Simulation summary

Calculations on Cu migration by the interstitial mechanism in TiSi (Pnma) (axes b < c < a) with r²SCAN yield a QTAIM (Bader) net atomic charge of Cu at the saddle point of -0.89 e, a Cu magnetic moment at the saddle point of 0 μ_B, a transition-state relaxation volume of 18.3 Å3, a nearest copper-titanium distance at the transition state of 2.14 Å and a nearest copper-silicon distance at the transition state of 2.18 Å.
Calculations on a surface Cu atom (bonded to 9 Cu, and to O of the adsorbate; 0.1 Å above the adsorbate-free surface's top heavy atom) beside intact adsorbed SiPh(OMe)3 on bare (111)-oriented copper surface (adsorbate coverage of 0.67 per nm²) with r2SCAN on r2SCAN+rVV10 geometries yield a Bader atomic charge q(Cu) in the electronic ground state of 0.10 e and a Bader charge of Cu with the core hole (hole charge included) of 0.60 e.